With LDA, we obtain for Os3Al (Fm-3m) a computed VBM–CBM gap of 0.0 eV.